DFT results

When a (001) slab of AlPd3Ti [No. 63] (AlPd3Ti termination above AlPd3Ti) is calculated with DFT-r2SCAN, the work function is 4.5 eV.
We ran DFT-r2SCAN on a (101) slab of PbFCl-type NdSeF (Se termination above F) and found that its outer atoms move out from slab middle (Se) is 0.03 Å.
We ran r²SCAN with HSE06 band edges on a missing O atom (v_O) in baddeleyite-type tantalum oxynitride (growth conditions giving the lowest defect formation energy) (remark: further charges may be stable) and found that its formation energy with Fermi level in mid gap is 0.25 eV.
When the (110) surface of Mg4P6N12Se [I-43m] (ending in half a plane of P over 2 N, from the bulk band edges) is calculated with DFT-HSE06, the electron affinity is 1.3 eV.
When a random alloy of SnS1.481Te0.519 [No. 164] is calculated with DFT-HSE06, the theoretical band gap is 1.0 eV.
We ran DFT-HSE06 on a Mg atom occupying an In lattice site (Mg_In) in Al3InAs4 [No. 215] and found that its transition level above valence band (0/-1) is 0.09 eV and its transition level below conduction band (0/-1) is 2.09 eV.
We ran DFT-r2SCAN on a (010) slab of BaCuPO4F [No. 19] (a half layer of O termination above a half layer of O, Cu, O, P, F, BaO, BaO, F, P, O, Cu, 2 O, 2 O and Cu, from the bulk band edges) and found that its electron affinity is 5.2 eV.
When a (001) slab of tetragonal IrTi (a half layer of Ti termination above Ir) is calculated with DFT-r2SCAN, the surface energy is 2.6 J/m².
We ran DFT-r2SCAN on a (010) slab of V15TiO24 [No. 1] (2 O termination above 2 V, 2 O, 2 V, 2 O, 2 O, 2 V, 2 O, 2 V, 2 O, 2 O, 2 V, 2 O, 2 V, 2 O, 2 O and TiV) and found that its work function is 4.3 eV.
When a (112) slab of strontium copper tungstate [No. 87] (a half layer of O termination above O) is calculated with DFT-r2SCAN, the filled surface states above valence top is 0.28 eV, the empty surface states below conduction bottom is 0.50 eV and the tensile surface stress averaged over directions is -0.2 N/m.
We ran DFT-r2SCAN on Li migration by the interstitial mechanism in GaP (zinc-blende, charge +1) and found that its migration barrier (in all three dimensions) is 0.65 eV.
When a (111) slab of Rh5Ca2B4 [No. 69] (a half layer of Rh termination above Ca) is calculated with DFT-r2SCAN, the outer atoms move out from slab middle (Rh) is -0.07 Å.